Simulation summary

* C22H24O16Sm2 (P-1): r2SCAN+rVV10 m*_e (∥ layers) 7.7 mₑ, electron DOS mass m_de 6.8 mₑ, effective density of states in the conduction band at room temperature 4.5e+20 cm⁻³, energy separation to the next conduction band 0.16 eV, m_h 14 mₑ, m_h* (∥ layers) 9.5 mₑ
* C8H20Br4N2Pb (P2_1/c): r2SCAN+rVV10 m*_e (∥ layers) 0.34 mₑ, electron DOS mass m_de 1.0 mₑ, effective density of states in the conduction band at room temperature 2.7e+19 cm⁻³, energy separation to the next conduction band 0.26 eV, m_h 0.67 mₑ, m_h* (∥ layers) 0.45 mₑ
* C10H12I4N2Pb (P2_1/c): r2SCAN+rVV10 m*_e (∥ layers) 0.33 mₑ, electron DOS mass m_de 1.2 mₑ, effective density of states in the conduction band at room temperature 3.3e+19 cm⁻³, energy separation to the next conduction band 0.07 eV, m_h 0.64 mₑ, m_h* (∥ layers) 0.50 mₑ
* Ta2VS6 (Cm): r2SCAN+rVV10 m*_e (∥ layers) 3.4 mₑ, electron DOS mass m_de 10 mₑ, effective density of states in the conduction band at room temperature 8.1e+20 cm⁻³, energy separation to the next conduction band of the same spin 0.00 eV, m_h 6.0 mₑ, m_h* (∥ layers) 4.3 mₑ
* C10H24Mn2O14 (P-1): r2SCAN+rVV10 m*_e (∥ layers) 6.4 mₑ, electron DOS mass m_de 5.7 mₑ, effective density of states in the conduction band at room temperature 3.5e+20 cm⁻³, energy separation to the next conduction band of the same spin 0.15 eV, m_h* (DOS) 30 mₑ, effective DOS N_v (T = 300 K) 4.1e+21 cm⁻³
* HgRuBr6 (C2/m): r2SCAN+rVV10 m*_e (∥ layers) 5.2 mₑ, electron DOS mass m_de 8.1 mₑ, effective density of states in the conduction band at room temperature 5.8e+20 cm⁻³, energy separation to the next conduction band of the same spin 0.00 eV, m_h 1.2 mₑ, m_h* (∥ layers) 1.1 mₑ
* VI2Br (C2/m): r2SCAN+U+rVV10 m*_e (∥ layers) 2.5 mₑ, electron DOS mass m_de 2.0 mₑ, effective density of states in the conduction band at room temperature 7.2e+19 cm⁻³, energy separation to the next conduction band of the same spin 0.12 eV, spin splitting between the conduction band edges 1.29 eV, m_h 0.86 mₑ
* IrHBr4 (C2/c): r2SCAN+rVV10 m*_e (∥ layers) 1.1 mₑ, electron DOS mass m_de 3.6 mₑ, effective density of states in the conduction band at room temperature 1.7e+20 cm⁻³, energy separation to the next conduction band 0.04 eV, m_h 3.8 mₑ, m_h* (∥ layers) 2.8 mₑ
* CrTiBr6 (C2/c): r2SCAN+U+rVV10 m*_e (∥ layers) 6.0 mₑ, electron DOS mass m_de 4.9 mₑ, effective density of states in the conduction band at room temperature 2.7e+20 cm⁻³, energy separation to the next conduction band of the same spin 0.00 eV, m_h 8.6 mₑ, m_h* (∥ layers) 6.5 mₑ
* PbN2I2 (C2/m): r2SCAN+rVV10 m*_e (∥ layers) 0.29 mₑ, electron DOS mass m_de 0.89 mₑ, effective density of states in the conduction band at room temperature 2.1e+19 cm⁻³, energy separation to the next conduction band 0.72 eV, m_h 2.0 mₑ, m_h* (∥ layers) 1.4 mₑ
* RbCl5 (Cm): r2SCAN+rVV10 m*_e (∥ layers) 4.3 mₑ, electron DOS mass m_de 6.4 mₑ, effective density of states in the conduction band at room temperature 4.1e+20 cm⁻³, energy separation to the next conduction band 0.45 eV, m_h 2.6 mₑ, m_h* (∥ layers) 1.9 mₑ
* MnGaBrCl4 (C2/m): r2SCAN+U+rVV10 m*_e (∥ layers) 0.52 mₑ, electron DOS mass m_de 0.60 mₑ, effective density of states in the conduction band at room temperature 1.2e+19 cm⁻³, energy separation to the next conduction band of the same spin 0.21 eV, m_h 10 mₑ, m_h* (∥ layers) 7.6 mₑ
* Bi2AlSe4Br (C2/m): r2SCAN+rVV10 m*_e (∥ layers) 0.29 mₑ, electron DOS mass m_de 0.53 mₑ, effective density of states in the conduction band at room temperature 9.8e+18 cm⁻³, energy separation to the next conduction band 0.65 eV, m_h 0.73 mₑ, m_h* (∥ layers) 0.55 mₑ
* C4H12AgCsN2O8S4 (C2/c): r2SCAN+rVV10 m*_e (∥ layers) 0.84 mₑ, electron DOS mass m_de 0.88 mₑ, effective density of states in the conduction band at room temperature 2.1e+19 cm⁻³, energy separation to the next conduction band 0.18 eV, m_h 20 mₑ, m_h* (∥ layers) 15 mₑ
* AlSeI (Pca2_1): r2SCAN+rVV10 m*_e (∥ layers) 0.73 mₑ, electron DOS mass m_de 4.2 mₑ, effective density of states in the conduction band at room temperature 2.1e+20 cm⁻³, energy separation to the next conduction band 0.00 eV, m_h 2.7 mₑ, m_h* (∥ layers) 2.2 mₑ
* C18H26K2N2O4S4 (P-1): r2SCAN+rVV10 m*_e (∥ layers) 3.4 mₑ, electron DOS mass m_de 5.9 mₑ, effective density of states in the conduction band at room temperature 3.6e+20 cm⁻³, energy separation to the next conduction band 0.04 eV, m_h 15 mₑ, m_h* (DOS) 10 mₑ
* NiSnF4 (C2): r2SCAN+U+rVV10 m*_e (∥ layers) 1.0 mₑ, electron DOS mass m_de 2.9 mₑ, effective density of states in the conduction band at room temperature 1.3e+20 cm⁻³, energy separation to the next conduction band of the same spin 0.46 eV, spin splitting between the conduction band edges 0.05 eV, m_h 1.6 mₑ
* Pd2Se3 (Pmmn): r2SCAN+rVV10 m*_e (∥ layers) 1.0 mₑ, electron DOS mass m_de 1.3 mₑ, effective density of states in the conduction band at room temperature 3.7e+19 cm⁻³, energy separation to the next conduction band 0.00 eV, m_h 0.55 mₑ, m_h* (∥ layers) 0.39 mₑ
* CsHfCl14 (P1): r2SCAN+rVV10 m*_e (∥ layers) 48 mₑ, electron DOS mass m_de 13 mₑ, effective density of states in the conduction band at room temperature 1.1e+21 cm⁻³, energy separation to the next conduction band of the same spin 2.35 eV, spin splitting between the conduction band edges 2.29 eV, m_h 15 mₑ
* Bi2OF4 (C2/c): r2SCAN m*_e (∥ layers) 1.4 mₑ, electron DOS mass m_de 2.4 mₑ, effective density of states in the conduction band at room temperature 9.4e+19 cm⁻³, energy separation to the next conduction band 0.27 eV, m_h 3.4 mₑ, m_h* (∥ layers) 2.4 mₑ
* niobium oxide trifluoride (Cmcm): r2SCAN+rVV10 m*_e (∥ layers) 0.44 mₑ, electron DOS mass m_de 1.8 mₑ, effective density of states in the conduction band at room temperature 6.2e+19 cm⁻³, energy separation to the next conduction band 1.19 eV, m_h 1.4 mₑ, m_h* (∥ layers) 0.95 mₑ
* RbNpI4 (P-1): r2SCAN+rVV10 m*_e (∥ layers) 11 mₑ, electron DOS mass m_de 11 mₑ, effective density of states in the conduction band at room temperature 8.9e+20 cm⁻³, energy separation to the next conduction band of the same spin 0.01 eV, spin splitting between the conduction band edges 0.78 eV, m_h 4.4 mₑ
* AuAlS2 (Pccm): r2SCAN+rVV10 m*_e (∥ layers) 0.30 mₑ, electron DOS mass m_de 0.44 mₑ, effective density of states in the conduction band at room temperature 7.2e+18 cm⁻³, energy separation to the next conduction band 0.25 eV, m_h 0.33 mₑ, m_h* (∥ layers) 0.23 mₑ
* RbReH2Cl8 (P-1): r2SCAN+rVV10 m*_e (∥ layers) 4.1 mₑ, electron DOS mass m_de 4.3 mₑ, effective density of states in the conduction band at room temperature 2.2e+20 cm⁻³, energy separation to the next conduction band of the same spin 3.36 eV, spin splitting between the conduction band edges 0.81 eV, m_h 3.5 mₑ